First-principles data

compound, space group, system, theory, remark, result
Au12Ag3Cu, P4/mmm, "neutral Cu(Ag) (site 2 of 2), 32-atom supercell, referenced to the pure elements", PET-OMAD-S (machine-learned potential), -, E_form 0.13 eV
Zr5Ti3N8, Cmm2, "neutral V(Ti) (site 1 of 2), 32-atom supercell, referenced to the pure elements", DFT (r2SCAN), -, E_form 2.96 eV
MgCdZnSe3, P3m1, "neutral V(Mg) (site 2 of 2), 48-atom supercell, referenced to the pure elements", DFT (r2SCAN), -, E_form 5.33 eV
CaMg6Cu6, C2/m, "neutral V(Cu) (site 2 of 2), 26 atoms/cell", DFT-PBEsol, -, N(E) within ~0.4 eV of E_F 0.433 states/eV per atom
Mg2MnAu9, P4/mmm, "neutral Au vacancy (site 2 of 4), 24-atom cell", DFT (r2SCAN), -, average outward displacement of the defect's nearest neighbors -0.043 Å; largest displacement of a host atom 0.080 Å
Ti2RuPt5, Pbam, "neutral Ru-on-Pt antisite (site 3 of 3), 32-atom cell, from the pure elements", OFR2, doubtful: it includes the strain energy of another functional's geometry, E_form 0.70 eV
Ca2MgSe3, Immm, "(100) surface, 6.1 Å thick film", hybrid DFT (HSE06), -, theoretical minimum direct band gap 1.184 eV
cubic Laves phase YbFe2, -, "neutral V(Yb), 24-atom supercell, Yb-rich conditions", optB88-vdW, doubtful: it includes the strain energy of another functional's geometry, E_form 2.32 eV
SrZnCl4, I41/a, "(001) surface, 7.1 Å film", DFT (r2SCAN), -, electron affinity χ 2.64 eV
FePt2, I4/mmm, "(101) surface, 13.2 Å film", HSEsol, -, theoretical band-gap energy 0.00 eV
Pt2NiGe4, R-3m, "(11-20) surface, 3.9 Å thick film", DFT (r2SCAN), -, N(E) within ~0.2 eV of E_F 0.582 states/eV per atom
Sr4NiO6, R-3c, "neutral V(Ni), 44 atoms/cell", DD-RSH-CAM, doubtful, theoretical largest spacing between adjacent energy levels near the Fermi level 0.828 eV; theoretical HOMO-LUMO energy gap ΔE_HL 0.828 eV; net spin magnetization integrated over the cell 4 μB; largest local magnetic moment (spin contribution) 1.282 μB